EuB2O3F2 in P21/c by r²SCAN -> theoretical density 5.43 g/cm³, E_hull (compound itself excluded from the hull) 31 meV per atom, cohesive energy (E_coh) 6.21 eV per atom
calcium monoaluminate in I-4 by r²SCAN -> bulk modulus B 80 GPa
CaLu2O4 in Fd-3m, gap: HSE06, wavelength: 589, thickness: 500 by r²SCAN with independent particles and HSE06's gap, where absorption reaches 1 per μm (remark: by direct transitions alone, 0.10 eV above the indirect gap) -> photon energy at α = 1 × 10⁴ cm⁻¹ 5.54 eV
Y4IrGa12 in Im-3m by r²SCAN -> theoretical density 7.33 g/cm³, E_hull (compound itself excluded from the hull) 18 meV per atom, cohesive energy (E_coh) 4.05 eV per atom, density of states at the Fermi energy 0.27 per eV per atom
CoGaAl2O6 in R3 by PET-OMAD -> (∂P/∂T)_V at room temperature (MLIP) 4.24 MPa/K
Ni6Cd2B in Fm-3m by GGA-PBEsol -> V/N 11.6 Å3/atom
UVN2 in Pnma by GGA-PBE -> formation energy from the elements -1.29 eV per atom
LaBiF6 in Pm by HSE -> net magnetic moment μ 0.00 μB/atom